Calculated properties

Crystal & Case & Method & Mean bond length of Hf (inside a domain) [Å] & Mean bond length of Hf (at the wall) [Å] & Mean bond length of Hf (at the moving wall's transition state) [Å] \\
\hline
90° head-to-tail DW on (011) in o-HfO2 (Pca2_1) & a twin that exchanges b and c, by the operation (a,c,b) & r²SCAN+rVV10 & 2.143 & 2.146 & 2.152 \\